DFT results

Task: estimate the DFT (r2SCAN) result for an O vacancy near the interface of amorphous Al2O3 on amorphous InGaZn4O7 (0.4 Å into the amorphous Al2O3 from interface 2, at a site bonded to 2 Al + 1 In, Fermi level at the VBM of amorphous InGaZn4O7, against O2 molecules) (remark: one site in one model; a nearby site is lower; a lower state of another sort isn't counted; includes a wider rearrangement of the stack; not converged with the cell's size; an unsure charge correction; a lower structure may be missing; not checked against measurements).
Answer: formation energy (charge +2) 1.49 eV

Task: estimate the ωB97M-V//ωB97X-D3(BJ) result for the gas-phase dissociation HfCp(OMe)3⁺ → Hf(OMe)3⁺ + Cp (remark: not checked against measurements).
Answer: dissociation energy at 0 K 2.08 eV